PtPd (C2/m), (100) surface, 13.7 Å film by EAM (force field) => surface energy per unit area 1.88 J/m²
(11-20) trigonal AgAs2Co surface (P-3m1), 5.7 Å slab by SevenNet-l3i5 (machine-learned potential) => surface energy per unit area 0.89 J/m²